formula & space group & case & observed & theory & theoretical electronic band gap [eV] \\
\hline
GeS2 & Fdd2 & - & GeS2 (phase not stated): band gap = 3.4 eV & TPSS & 2.64 \\
Y$_4$Ag$_3$Zn & P4/mmm & (110) facet, 5.0 Å thick & - & hybrid DFT (HSE06) & 0.00 \\
B8 barium oxide & - & (10$\bar{1}$0) facet, 13.0 Å thick & bulk BaO (phase not stated): band gap = 3.8 eV (123 to 303 K) & HISS & 2.21 \\
ScNi & Pm$\bar{3}$m & (110) facet, 13.3 Å thick & - & hybrid DFT (HSE06) & 0.00 \\
HfAu5 & C2/m & (100) surface, 17.6 Å film & - & DFT (r2SCAN) & 0.00 \\
Al$_2$GaInO$_6$(100) slab & #15 & 8.0 Å film & - & hybrid DFT (HSE06) & 3.81 \\
(100) SSeTeZn$_{3}$ surface & Imm2 & d$_{slab}$ = 6.0 Å & - & hybrid DFT (HSE06) & 2.42 \\
Pd$_8$Al & I4/mmm & (001) facet, 5.8 Å thick & - & DFT (r2SCAN) & 0.00 \\